Computed values

r²SCAN50+SOC predicts that La2Pd2O5 (P42/m) (+1.5% shear strain between [001] and [110]) has a calculated smallest direct gap of 6.660 eV.
r2SCAN gives BiAgSrBa (F-43m, no. 216) (biaxially strained by +1.5% in the (111) plane) a calculated smallest direct gap of 0.695 eV.
r²SCAN+D3(BJ)-ATM predicts that SnKS3 (P-1, no. 2) (biaxially strained by -3% in the (001) plane) has a calculated smallest direct gap of 1.887 eV.
HSE06 gives lanthanum oxide (R-3c, no. 167) a calculated smallest direct gap of 5.473 eV. Experiment gives La2O3 (C-form, Ia-3) an optical gap of 5.6 eV (film, onset of strong absorption, UV absorption edge).